compound & system & method & remark & initial-state oxygen 1s core-electron binding energy minus its mean value in the film without defects [eV] & initial-state chemical shift of the O 1s XPS binding energy from the same atom's defect-free value [eV] \\
\hline
amorphous InGaZnO4 & O atom (bonded to 2 In and 2 Ga; 3.21 Å from the defect) at an O vacancy holding two H (charge +2; as one H on metal and a hydroxyl; the missing O was bonded to 2 In, 1 Ga and 1 Zn; nearest metals Ga at 2.0 Å, In at 2.2 Å, Zn at 2.5 Å, In at 2.5 Å and Zn at 3.2 Å) & r²SCAN & not checked against measurements; a learned potential made the glass; without the cell's charged background, about 0.2 eV higher per unit of positive charge; with the core hole its sign may differ & 0.39 & 0.16 \\